First-principles data

compound & case & method & remark & binding energy of the Cu 2p3/2 photoemission line (zero at the Fermi level, calibrated using one measured line) [eV] & Cu 2p3/2 CLS relative to the substrate component [eV] & initial-state contribution to the substrate-referenced copper 2p3/2 binding-energy shift [eV] & final-state contribution to the Cu 2p3/2 core-level shift relative to the substrate peak [eV] \\
\hline
bare Cu(110) slab & surface Cu atom (bonded to 7 Cu, and to Cl of the adsorbate; 0.1 Å above the adsorbate-free surface's top heavy atom; one of 4 alike) beside the adsorbed product of the step MoCl5 → MoCl4* + Cl*, at a coverage of 0.93/nm² & r²SCAN ΔSCF on r²SCAN+rVV10 geometries & its lab check passed, but had no case like this; the product may have lower forms & 932.44 & -0.36 & -0.67 & 0.31 \\